[r2SCAN+SOC] hexagonal LaRh₃B₂ (#191), V_La⁰, relative to the pure elements, supercell of 36 atoms (remark: doubtful: it includes the strain energy of another functional's geometry): E_f = 2.62 eV
[GGA-PBE] orthorhombic CuIn₅S₄Se₄ (#35), Oᵢ⁰, relative to the pure elements, supercell of 28 atoms: E_f = -0.27 eV